Computed values

At the MACE-MPA-0+D3(BJ) (machine-learned potential) level, BeCd3SeTe3 (space group Amm2) shows a shear modulus (Hill average) of 14.84 GPa, a Young's modulus (Hill average) of 40.50 GPa, a Poisson's ratio (Hill average) of 0.365, a longitudinal speed of sound in a polycrystal of 3.517 km/s, a transverse speed of sound in a polycrystal of 1.624 km/s and an elastic Debye temperature of 175.7 K.
At the PET-OMat-S+D3(BJ) (machine-learned potential) level, STe4Zn5 (space group Imm2) shows a shear modulus (Hill average) of 24.56 GPa, a Young's modulus (Hill average) of 63.76 GPa, a Poisson's ratio (Hill average) of 0.298, a longitudinal speed of sound in a polycrystal of 3.939 km/s, a transverse speed of sound in a polycrystal of 2.113 km/s and an elastic Debye temperature of 236.4 K.
At the PET-OMat-S (machine-learned potential) level, GaHg5Mn2 (space group Pbam) (remark: not the ground state) shows a shear modulus (Hill average) of 10.73 GPa, a Young's modulus (Hill average) of 29.19 GPa, a Poisson's ratio (Hill average) of 0.360, a longitudinal speed of sound in a polycrystal of 2.088 km/s, a transverse speed of sound in a polycrystal of 0.975 km/s and an elastic Debye temperature of 117.1 K.
At the PET-OMAD-S (machine-learned potential) level, Al4NPAs2 (space group P3m1) shows a shear modulus (Hill average) of 28.46 GPa, a Young's modulus (Hill average) of 76.96 GPa, an elastic constant C11 of 114.6 GPa, an elastic constant C12 of 80.74 GPa, an elastic constant C13 of 55.00 GPa and an elastic constant C33 of 173.3 GPa.
According to DFT-r2SCAN, HfMgSb2Ti2 (space group I4mm) has a shear modulus (Hill average) of 36.90 GPa, a Young's modulus (Hill average) of 97.60 GPa, an elastic constant C11 of 126.2 GPa, an elastic constant C12 of 68.59 GPa, an elastic constant C13 of 65.74 GPa and an elastic constant C33 of 182.4 GPa.
According to PET-OMat-S (machine-learned potential), PbGe2Se3 (space group P21/m) has a shear modulus (Hill average) of 9.19 GPa, a Young's modulus (Hill average) of 23.49 GPa, a Poisson's ratio (Hill average) of 0.278, a longitudinal speed of sound in a polycrystal of 2.229 km/s, a transverse speed of sound in a polycrystal of 1.236 km/s and an elastic Debye temperature of 136.5 K.
At the PET-OMat-S (machine-learned potential) level, AsCoNi (space group F-43m) shows a shear modulus (Hill average) of 54.37 GPa, a Young's modulus (Hill average) of 146.8 GPa, an elastic constant C11 of 212.5 GPa, an elastic constant C12 of 137.9 GPa, an elastic constant C44 of 69.97 GPa and a Poisson's ratio (Hill average) of 0.350.
According to PET-OMat-S (machine-learned potential), HfRh12Y2Zr (space group I4/mmm) has a shear modulus (Hill average) of 83.77 GPa, a Young's modulus (Hill average) of 216.0 GPa, an elastic constant C11 of 241.8 GPa, an elastic constant C12 of 131.0 GPa, an elastic constant C13 of 135.0 GPa and an elastic constant C33 of 252.5 GPa.